DFT results

Calculations on the neutral point defect Sb(Br) (site 2 of 3) in Sr4SbBr5 (#12) (supercell size: 30 atoms) with HSE yield a mean radial shift ⟨Δr⟩ of the defect's first neighbours (negative if inward) of 0.061 Å and a largest host-atom relaxation distance of 1.151 Å. Calculations on the neutral point defect V(Si) (7-fold site) in ZrCo3Si2 (#12) (supercell size: 36 atoms) with r²SCAN (remark: doubtful) yield a mean radial shift ⟨Δr⟩ of the defect's first neighbours (negative if inward) of -0.148 Å and a largest host-atom relaxation distance of 0.290 Å. With r²SCAN, we obtain for the neutral point defect Sn(Ag) (site 1 of 3) in Ag3In4Sn (#156) (supercell size: 32 atoms) a mean radial shift ⟨Δr⟩ of the defect's first neighbours (negative if inward) of 0.058 Å and a largest host-atom relaxation distance of 0.180 Å. With r²SCAN, we obtain for the neutral point defect V(Ir) in Y3Ir2NiAl3 (#157) (supercell size: 27 atoms) a mean radial shift ⟨Δr⟩ of the defect's first neighbours (negative if inward) of 0.037 Å and a largest host-atom relaxation distance of 0.129 Å. Calculations on the neutral point defect Te(Pt) in TaPtTe5 (#63) (supercell size: 42 atoms) with r²SCAN+D3(BJ) yield a mean radial shift ⟨Δr⟩ of the defect's first neighbours (negative if inward) of 0.231 Å and a largest host-atom relaxation distance of 0.238 Å. With r²SCAN, we obtain for the neutral point defect V(Ga) (site 3 of 3) in Ga6Al2As7Sb (#25) (supercell size: 32 atoms) a mean radial shift ⟨Δr⟩ of the defect's first neighbours (negative if inward) of -0.278 Å and a largest host-atom relaxation distance of 0.647 Å. With r²SCAN, we obtain for the neutral point defect Pt(Al) in PtAlO4 (#109) (supercell size: 24 atoms) a mean radial shift ⟨Δr⟩ of the defect's first neighbours (negative if inward) of 0.052 Å and a largest host-atom relaxation distance of 0.067 Å. Calculations on the neutral point defect V(Ag) in CaAgF4 (#15) (supercell size: 24 atoms) with r²SCAN yield a mean radial shift ⟨Δr⟩ of the defect's first neighbours (negative if inward) of 0.335 Å and a largest host-atom relaxation distance of 1.192 Å. Calculations on the neutral point defect V(Nb) (site 1 of 2) in SnZrNb2S8 (#156) (supercell size: 48 atoms) with r²SCAN+D3(BJ) yield a mean radial shift ⟨Δr⟩ of the defect's first neighbours (negative if inward) of 0.007 Å and a largest host-atom relaxation distance of 0.259 Å. With r²SCAN, we obtain for a neutral Ti-on-Ni antisite in Ti2WNi (Fm-3m) (32-atom cell) a mean radial shift ⟨Δr⟩ of the defect's first neighbours (negative if inward) of 0.064 Å and a largest host-atom relaxation distance of 0.064 Å. With r²SCAN, we obtain for a neutral N vacancy (site 1 of 2) in ZrNb4VN6 (R3) (48-atom cell) a mean radial shift ⟨Δr⟩ of the defect's first neighbours (negative if inward) of 0.015 Å and a largest host-atom relaxation distance of 0.065 Å. Calculations on the neutral point defect V(Y) (site 1 of 2) in Y3Sc4N7 (#166) (supercell size: 42 atoms) with r²SCAN yield a mean radial shift ⟨Δr⟩ of the defect's first neighbours (negative if inward) of 0.170 Å and a largest host-atom relaxation distance of 0.181 Å. With r²SCAN, we obtain for a neutral Ta vacancy (site 4 of 5) in Ta14WMo (P4/mmm) (32-atom cell) a mean radial shift ⟨Δr⟩ of the defect's first neighbours (negative if inward) of -0.123 Å and a largest host-atom relaxation distance of 0.124 Å. Calculations on a neutral Ba vacancy (6-fold site) in Ba4N2HBr (R-3m) (32-atom cell) with HSE yield a mean radial shift ⟨Δr⟩ of the defect's first neighbours (negative if inward) of 0.238 Å and a largest host-atom relaxation distance of 0.269 Å. With r²SCAN, we obtain for the neutral point defect Al(P) (site 1 of 5) in In4Al2NP5 (#6) (supercell size: 24 atoms) a mean radial shift ⟨Δr⟩ of the defect's first neighbours (negative if inward) of 0.148 Å and a largest host-atom relaxation distance of 0.194 Å. Calculations on the neutral point defect V(O) (next to 1 Cu and 1 Fe) in BaLa4FeCu4O13 (#83) (supercell size: 46 atoms) with r²SCAN yield a mean radial shift ⟨Δr⟩ of the defect's first neighbours (negative if inward) of 0.022 Å and a largest host-atom relaxation distance of 0.216 Å.